Computed values

According to HSE06 + spin-orbit coupling, electrons in Ca3GaAs3 (Pnma) has a thermoelectric power (TEP) at 300 K with doping of 1e+18 per cubic centimetre of -465 μV/K, a thermoelectric power (TEP) at 300 K with doping of 1e+19 per cubic centimetre of -270 μV/K, a thermoelectric power (TEP) at 300 K with doping of 1e+20 per cubic centimetre of -97 μV/K and a thermoelectric power (TEP) at 300 K with doping of 1e+21 per cubic centimetre of -16 μV/K.

According to r2SCAN + spin-orbit coupling, CB electrons in ZrSnO4 (I4_1/a) has a thermoelectric power (TEP) at 300 K with doping of 1e+18 per cubic centimetre of -408 μV/K, a thermoelectric power (TEP) at 300 K with doping of 1e+19 per cubic centimetre of -217 μV/K, a thermoelectric power (TEP) at 300 K with doping of 1e+20 per cubic centimetre of -72 μV/K and a thermoelectric power (TEP) at 300 K with doping of 1e+21 per cubic centimetre of -44 μV/K.

According to HSE06 + spin-orbit coupling, CB electrons in K5Te3 (I4/m) has a thermoelectric power (TEP) at 300 K with doping of 1e+18 per cubic centimetre of -551 μV/K, a thermoelectric power (TEP) at 300 K with doping of 1e+19 per cubic centimetre of -352 μV/K and a thermoelectric power (TEP) at 300 K with doping of 1e+20 per cubic centimetre of -143 μV/K.

At the HSE06 + spin-orbit coupling level, p-type transport in alpha-magnesium pyrovanadate (P2_1/c) (remark: The holes are so heavy that they may hop rather than move in bands, which the calculation assumes) shows a thermoelectric power (TEP) at 300 K with doping of 1e+18 per cubic centimetre of 698 μV/K, a thermoelectric power (TEP) at 300 K with doping of 1e+19 per cubic centimetre of 500 μV/K, a thermoelectric power (TEP) at 300 K with doping of 1e+20 per cubic centimetre of 303 μV/K and a thermoelectric power (TEP) at 300 K with doping of 1e+21 per cubic centimetre of 120 μV/K.

At the HSE06 + spin-orbit coupling level, CB electrons in orthorhombic perovskite potassium niobate shows a thermoelectric power (TEP) at 300 K with doping of 1e+18 per cubic centimetre of -426 μV/K, a thermoelectric power (TEP) at 300 K with doping of 1e+19 per cubic centimetre of -236 μV/K, a thermoelectric power (TEP) at 300 K with doping of 1e+20 per cubic centimetre of -93 μV/K and a thermoelectric power (TEP) at 300 K with doping of 1e+21 per cubic centimetre of -61 μV/K.

At the HSE06 + spin-orbit coupling level, p-type transport in beta-potassium carbonate (remark: The holes are so heavy that they may hop rather than move in bands, which the calculation assumes) shows a thermoelectric power (TEP) at 300 K with doping of 1e+18 per cubic centimetre of 773 μV/K, a thermoelectric power (TEP) at 300 K with doping of 1e+19 per cubic centimetre of 574 μV/K, a thermoelectric power (TEP) at 300 K with doping of 1e+20 per cubic centimetre of 376 μV/K and a thermoelectric power (TEP) at 300 K with doping of 1e+21 per cubic centimetre of 181 μV/K.

At the r2SCAN + spin-orbit coupling level, p-type transport in ZnPt3O6 (Cmmm) (remark: The undoped crystal's own electrons and holes change the coefficient by 10 μV/K or more up to 10¹⁹ per cm³ at 600 K and up to 10²⁰ at 900 K, and the second set's often at heavier doping and lower temperature too. Those values hang on the gap, and on giving electrons and holes the same relaxation time. r2SCAN usually makes a gap too narrow. HSE06 gives these bands a gap of 1.12 eV) shows a thermoelectric power (TEP) at 300 K with doping of 1e+18 per cubic centimetre of 681 μV/K, a thermoelectric power (TEP) at 300 K with doping of 1e+19 per cubic centimetre of 483 μV/K, a thermoelectric power (TEP) at 300 K with doping of 1e+20 per cubic centimetre of 283 μV/K and a thermoelectric power (TEP) at 300 K with doping of 1e+21 per cubic centimetre of 71 μV/K.

At the r2SCAN + spin-orbit coupling level, CB electrons in FeRuP4 (P2/m) (remark: The undoped crystal's own electrons and holes change the coefficient by 10 μV/K or more up to 10¹⁹ per cm³ at 600 K and up to 10²⁰ at 900 K, and the second set's often at heavier doping and lower temperature too. Those values, of which some even have their sign reversed, hang on the gap, and on giving electrons and holes the same relaxation time. r2SCAN usually makes a gap too narrow. HSE06 gives these bands a gap of 1.11 eV) shows a thermoelectric power (TEP) at 300 K with doping of 1e+18 per cubic centimetre of -603 μV/K, a thermoelectric power (TEP) at 300 K with doping of 1e+19 per cubic centimetre of -405 μV/K, a thermoelectric power (TEP) at 300 K with doping of 1e+20 per cubic centimetre of -216 μV/K and a thermoelectric power (TEP) at 300 K with doping of 1e+21 per cubic centimetre of -77 μV/K.